Q: What does revPBE give for the (110) surface of TaTiC2 (space group P4/mmm) (10.9 Å film)?
A: The work function φ is 3.33 eV.

Task: estimate the PBEsol+D3 result for a sheet of BiTeI (space group P63mc) (1 layer) (remark: doubtful).
Answer: IP 5.48 eV

Q: What does PBE give for a freestanding sheet of ScNbSe2Te2?
A: The density of states within about 0.4 eV of the Fermi energy is 0.399 states/eV per atom.

Q: What does rigid-ion Morse (force field) give for the (100) surface of Mg3Zn2O5 (space group C2/m) (12.9 Å film)?
A: The γ_surf is 2.77 J/m^2.

Q: What does PBE+D3(BJ) give for an arsenic atom occupying a selenium lattice site (AsSe) in Sc2CuS3Se (space group No. 187) (1 in 4)?
A: The ΔE_sub is 1.82 eV.

Task: estimate the PBEsol result for the (001) surface of GaBi (space group P4/nmm) (4.7 Å film) (remark: doubtful).
Answer: density of states within about 0.2 eV of the Fermi energy 0.377 states/eV per atom

Q: What does LDA give for hexagonal MoP(11-20) (6.4 Å film)?
A: The density of states within about 0.2 eV of the Fermi energy is 0.796 states/eV per atom.

Q: What does PET-OMat-S (machine-learned potential) give for a neutral aluminum vacancy defect (VAl) in NiAl4 (space group No. 12) (30-atom cell, Ni-rich)?
A: The formation energy is 0.07 eV.

Task: estimate the PBE+D3(BJ) result for MgZnO2(11-20) (space group No. 160) (6.5 Å film).
Answer: IP 5.66 eV

Task: estimate the LDA result for a germanium atom occupying a boron lattice site (GeB) (site 2 of 2) in BN (space group No. 187) (1 in 18).
Answer: net spin magnetic moment per cell 1 μB and largest local magnetic moment (spin contribution) 0.437 μB

Q: What does r2SCAN give for ScGaO3(001) (space group No. 62) (5.0 Å film)?
A: The γ_surf is 1.64 J/m^2.

Q: What does HSE06@PBE give for a neutral oxygen vacancy defect (VO) (site 4 of 4) in GeSi3O8 (space group No. 47) (36-atom cell)?
A: The calculated largest spacing between adjacent energy levels near the Fermi level is 3.584 eV and the calculated occupied-unoccupied gap is 3.584 eV.

Q: What does PBE+D4 give for K3GaCl6 (space group Fm-3m)?
A: The calculated bandgap energy is 3.58 eV.

Task: estimate the LDA result for a freestanding sheet of HfZrSe2Te2 (space group No. 6) (2 layers).
Answer: density of states within about 0.2 eV of the Fermi energy 0.208 states/eV per atom

Q: What does PW91 give for Al2S3(10-10) (space group No. 167) (7.0 Å film)?
A: The IP is 6.28 eV.

Q: What does PBEsol give for NaCl-type CsF?
A: The unit-cell edge length a is 5.955 Å, the ρ is 4.777 g/cm³, the mean NN distance is 2.978 Å and the average distance between Cs and its 6 nearest neighbours is 2.978 Å.
In experiments on it, a = 6.01 Å (rock-salt, 298 K) and the density is 4.638 g/cm³ (NaCl structure, 298 K, X-ray density, X-ray diffraction).